DFT results

alpha-aluminum oxide (#167), (Hf_Al + Hf_Al) complex, charge 0, spin 1, about Ci symmetry, nucleus: O with 3 Al at 1.84 to 2.11 Å and 1 Hf at 2.11 Å, 2.11 Å from the atom with the most spin, mean of 2 alike | HSE06 (remark: the ground state is unsure) | principal ¹⁷O hyperfine value (smallest in size): 0.48 MHz | principal ¹⁷O hyperfine value (middle in size): 0.64 MHz | principal ¹⁷O hyperfine value (largest in size): -6.01 MHz | core-polarization part of the isotropic ¹⁷O hyperfine coupling: 1.16 MHz
baddeleyite-type hafnia, (S_O + Ti_Hf) complex, charge +1, spin 1/2, on the O site with 3 Hf at a mean 2.08 Å, about C1 symmetry, nucleus: O with 3 Hf at 2.07 to 2.13 Å, 3.05 Å from the atom with the most spin | HSE06 (remark: this charge is never the stable one) | principal ¹⁷O hyperfine value (smallest in size): -2.45 MHz | principal ¹⁷O hyperfine value (middle in size): -2.49 MHz | principal ¹⁷O hyperfine value (largest in size): -14.2 MHz | core-polarization part of the isotropic ¹⁷O hyperfine coupling: 3.06 MHz